First-principles data

compound & system & theory & Wiberg bond index (WBI) for Ge–O(carboxyl) & lowest Ge–OH WBI & maximum germanium–hydroxide bond order (Wiberg) & Ge–OH2 Wiberg bond index \\
\hline
[Ge(C2O4)(OH)3(H2O)]⁻ in aqueous solution & distorted octahedral, singlet, ligand bound by 2 carboxyl O; ligand, in any protonation state: oxalate & ωB97M-V/SMD//B3LYP-D4 with no outer waters & 0.45 & 0.67 & 0.68 & 0.22 \\